Simulation summary

formula, space group, functional, compression modulus [GPa]
Ta4Ni3IrPt4, Pm, DFT-r2SCAN, 251
Cu5Re2O10, P-1, DFT-r2SCAN, 26
CoCrO3, R3c, DFT-r2SCAN, 253
Mg2GeSe4, I-4, r²SCAN+rVV10, 37
Ga4Ir5SiO20, Cmmm, DFT-r2SCAN, 234
La9Rh2Te7, Immm, r²SCAN+rVV10, 55
ordered FeGa0.25Al0.75, Pmmm, DFT-r2SCAN, 141
Fe9O10, P-1, r²SCAN+U, 125
NiCuH, P4/mmm, DFT-r2SCAN, 189
LiAlSn2F12, P-31c, DFT-r2SCAN, 32
Hf6W3Mo2Re6Zn, C2, DFT-r2SCAN, 237
Mg2Zn16P6Se9, C222, r²SCAN+rVV10, 69